a (110)-oriented NbRh surface in No. 11 (9.5 Å slab) was studied in hybrid DFT (HSE06), where its N(E) within ~0.2 eV of EF equals 0.690 states/eV per atom.
Within hybrid DFT (HSE06), a (110)-oriented Ta4WMn5 surface in No. 123 (8.5 Å slab) is found to have a N(E) within ~0.2 eV of EF of 0.407 states/eV per atom.
a (001)-oriented IrCo surface in No. 141 (3.7 Å slab) was studied in rVV10, where its N(E) within ~0.2 eV of EF equals 1.840 states/eV per atom, its spin polarisation of the electronic states near the Fermi level equals -22.75 % and its maximum local spin moment equals 1.072 Bohr magnetons.
A two-dimensional (2D) nanosheet of TiMoSe4 in No. 12 (1 ML) was studied in rev-vdW-DF2, where its N(E) within ~0.2 eV of EF equals 0.604 states/eV per atom.
Within r2SCAN+SOC, CaLaSe2 in No. 141 is found to have a N(E) within ~0.2 eV of EF of 0.401 states/eV per atom.
The (110) surface of NiCu3 in P4/mmm (7.1 Å film) was studied in r2SCAN+rVV10, where its N(E) within ~0.2 eV of EF equals 0.574 states/eV per atom.
The (001) surface of Zr6NbRh5 in Immm (20.6 Å film) was studied in hybrid DFT (HSE06), where its N(E) within ~0.2 eV of EF equals 0.512 states/eV per atom.
A slab model of the (001) surface of RhPt2 (slab thickness of about 12 Å) was studied in DFT-PBEsol, where its N(E) within ~0.2 eV of EF equals 1.926 states/eV per atom.
The (001) surface of Sc3Te4 in C2/m (18.8 Å film) was studied in hybrid DFT (HSE06), where its N(E) within ~0.2 eV of EF equals 0.385 states/eV per atom.
Within r2SCAN+rVV10, the (110) surface of MoRu2Ni2 in I4mm (3.7 Å film) is found to have a N(E) within ~0.2 eV of EF of 1.349 states/eV per atom.
Within DFT-PBEsol, Fe4Ni in R-3m (remark: doubtful) is found to have a N(E) within ~0.2 eV of EF of 1.380 states/eV per atom, a spin polarisation of the electronic states near the Fermi level of -1.24 %, a GH of 145.4 GPa, a Hill Young's modulus EH of 354.4 GPa, a stiffness matrix element C11 of 458.2 GPa and a stiffness matrix element C12 of 122.8 GPa.
Within DFT (r2SCAN), a (100)-oriented IrAu2Zn5 surface in No. 139 (6.0 Å slab) is found to have a N(E) within ~0.2 eV of EF of 0.270 states/eV per atom.
ordered Sb2Se1.5Te1.5 in No. 71 was studied in DFT (r2SCAN), where its N(E) within ~0.2 eV of EF equals 0.485 states/eV per atom.
Within DFT-PBEsol, a (100)-oriented Hf2TiGa2 surface in No. 127 (3.5 Å slab) is found to have a N(E) within ~0.2 eV of EF of 1.329 states/eV per atom, a spin polarisation of the electronic states near the Fermi level of 1.54 % and a maximum local spin moment of 0.645 Bohr magnetons.
MgY2Ga2 in No. 127 was studied in HISS+SOC, where its N(E) within ~0.2 eV of EF equals 0.491 states/eV per atom.
a (11-20)-oriented La2GaAl2Ge surface in No. 187 (6.5 Å slab) was studied in r2SCAN+SOC, where its N(E) within ~0.2 eV of EF equals 0.775 states/eV per atom.
Within HISS, Zr2TaGe2 in No. 127 is found to have a N(E) within ~0.2 eV of EF of 0.295 states/eV per atom.
A slab model of the (11-20) surface of La2PtPd (~8 Å thick ({110} of the parent cubic lattice)) was studied in DFT-PBEsol, where its N(E) within ~0.2 eV of EF equals 0.701 states/eV per atom.
A two-dimensional (2D) nanosheet of Ta3CSe3 in No. 148 (number of layers: 2) was studied in DFT (r2SCAN), where its N(E) within ~0.2 eV of EF equals 0.397 states/eV per atom.
Within DFT (LDA), a slab model of the (001) surface of elemental selenium (slab thickness of about 11 Å) is found to have a N(E) within ~0.2 eV of EF of 0.364 states/eV per atom.
LaScCu4 in No. 191 was studied in r2SCAN+rVV10, where its N(E) within ~0.2 eV of EF equals 0.684 states/eV per atom.
A (100) film of BaIn3Bi (about 7 Å thick, with Pb for the outermost In) was studied in SOGGA (remark: doubtful), where its N(E) within ~0.2 eV of EF equals 0.540 states/eV per atom.
Within PBEsol+D3(BJ), a two-dimensional (2D) nanosheet of tolbachite (cupric chloride) in No. 12 (1 ML) is found to have a N(E) within ~0.2 eV of EF of 1.119 states/eV per atom and a maximum local spin moment of 0.000 Bohr magnetons.
Within DFT (r2SCAN), the (110) surface of ScAuAg in P4/mmm (7.4 Å film) is found to have a N(E) within ~0.2 eV of EF of 0.666 states/eV per atom.